Simulation summary

When Co2NiGe2 (R3m) is calculated with HSE12, the N(E) within ~0.2 eV of EF is 0.317 states/eV per atom.

We ran HSE06 on Sc2RuIr (Fm-3m) (on the lattice of Sc2RuCo) and found that its N(E) within ~0.2 eV of EF is 0.367 states/eV per atom and its avg. Fermi velocity vF is 9.170 10⁵ m/s.

We ran optB88-vdW on TiRh7 (Fm-3m) and found that its N(E) within ~0.2 eV of EF is 0.913 states/eV per atom.

When ruthenium metal (R-3m) is calculated with MS2, the N(E) within ~0.2 eV of EF is 0.846 states/eV per atom and the avg. Fermi velocity vF is 5.464 10⁵ m/s.

We ran HSE06 on TiTaMg2 (P4/mmm) (in the TiTaIn2 lattice) and found that its N(E) within ~0.2 eV of EF is 0.583 states/eV per atom, its spin polarisation in the vicinity of the Fermi level is -5.25 % and its maximum spin magnetic moment on a single atom is 1.241 Bohr magnetons.

When full-Heusler TiRu2Ge is calculated with LDA, the N(E) within ~0.2 eV of EF is 0.051 states/eV per atom.

When Sn2Si3C3 (Pm) (+1% biaxial strain in the (100) plane, other dimensions held) is calculated with v2-sregTM, the N(E) within ~0.2 eV of EF is 0.187 states/eV per atom.

When Fe2Co3Si (P-3m1) is calculated with r2SCAN, the N(E) within ~0.2 eV of EF is 0.268 states/eV per atom, the spin polarisation in the vicinity of the Fermi level is 9.42 % and the maximum spin magnetic moment on a single atom is 3.136 Bohr magnetons.

We ran HISS on WAs2 (P6422) and found that its N(E) within ~0.2 eV of EF is 0.360 states/eV per atom.

When TaNi6Sn (P4/mmm) (-1% biaxial strain parallel to (110)) is calculated with PBEsol, the N(E) within ~0.2 eV of EF is 0.560 states/eV per atom, the energy relative to the unstrained structure is 2.998 meV atom⁻¹ and the mean biaxial stress (tension positive) is -4.034 GPa.

We ran N12 on TiNbMoZn (P4mm) and found that its N(E) within ~0.2 eV of EF is 0.876 states/eV per atom, its avg. Fermi velocity vF is 2.823 10⁵ m/s, its VRH shear modulus G is 41.02 GPa, its polycrystalline Young's modulus (Hill) is 113.1 GPa, its C11 is 249.0 GPa and its C12 is 135.6 GPa.

When Pt3Pd3GeSi2 (P-62m) is calculated with r2SCAN, the N(E) within ~0.2 eV of EF is 0.182 states/eV per atom.